First-principles data

* Mg2GeS4 (Pnma): r²SCAN theoretical density 2.87 g/cc, energy relative to the most stable decomposition products -38 meV atom⁻¹, cohesive energy 3.90 eV/atom
* V2AlN (P63/mmc): r²SCAN theoretical density 5.08 g/cc, energy relative to the most stable decomposition products 33 meV atom⁻¹, cohesive energy 5.33 eV/atom, total DOS at the Fermi energy 0.50 per eV per atom
* Ru$_3$Ir$_7$ (C2/m, no. 12): r²SCAN theoretical density 19.59 g/cc, energy relative to the most stable decomposition products 2 meV atom⁻¹, cohesive energy 6.89 eV/atom, total DOS at the Fermi energy 0.83 per eV per atom
* Y$_3$BBr$_3$ (I4$_1$32, no. 214): r²SCAN theoretical density 4.85 g/cc, energy relative to the most stable decomposition products -36 meV atom⁻¹, cohesive energy 4.72 eV/atom, total DOS at the Fermi energy 0.30 per eV per atom